Simulation summary

With HSE06, we obtain for monoclinic In2Ag2STe3 [C2, No. 5] (at 6 GPa) a maximum first-shell bond length around silver of 2.845 Å and a relative change in volume ΔV/V0 of -12.43 %.
With r2SCAN, we obtain for monoclinic Nb2Ti4W2Ta [C2/m, No. 12] a D(E) averaged from about 0.2 eV below to about 0.2 eV above EF of 1.330 states/eV per atom.